Computed values

[r2SCAN] A-type La2O3, Br substitutional on O (BrO) (4-fold site), sublattice concentration 1/27: ΔE_sub = 6.25 eV
[rev-vdW-DF2] monoclinic TaSe3 in P2_1/m, #11: V/N = 21.8 Å3/atom
[r2SCAN] trigonal La9In3N2 in P-3m1, #164: a-axis lattice constant = 7.278 Å, unit-cell edge length c = 8.921 Å
[HSE06] KAuI4O12 in P1: computed width of the largest electronic gap close to EF = 3.591 eV, computed energy gap between occupied and unoccupied states = 3.591 eV
[r2SCAN] rhombohedral BaSnO3 in R-3, #148: computed Eg = 3.48 eV; vs observed: BaSnO3 (cubic perovskite, Pm-3m): band gap 2.99 eV (single crystal, 297 K, indirect, optical transmission)
[DD-PBE0] CaCrO4 in Imma: computed Eg = 5.39 eV
[HSE06+D3(BJ)] rhombohedral In3Se4 in R-3m, #166, Sr substitutional on In (SrIn) (3-fold site), sublattice concentration 1/12 (remark: doubtful): ΔE_sub = -2.48 eV
[HSE06] triclinic CaGe2O5: computed width of the largest electronic gap close to EF = 4.609 eV, computed energy gap between occupied and unoccupied states = 4.609 eV